tetragonal AgCuHgGeS₄ in I-4, no. 82; HSE06 with spin-orbit coupling where it matters, at 300 K; valence-band DOS effective mass md* from HSE06: 1.26 mₑ
triclinic Ag₂InGaSeS₃ in P1, no. 1; HSE06 with spin-orbit coupling where it matters, at 300 K; valence-band DOS effective mass md* from HSE06: 0.98 mₑ
tetragonal AgAl₃As₂Se₂ in P-4m2, no. 115; HSE06 with spin-orbit coupling where it matters, at 300 K; valence-band DOS effective mass md* from HSE06: 0.84 mₑ
monoclinic CuCdAlS₃ in Cm, no. 8; HSE06 with spin-orbit coupling where it matters, at 300 K; valence-band DOS effective mass md* from HSE06: 2.92 mₑ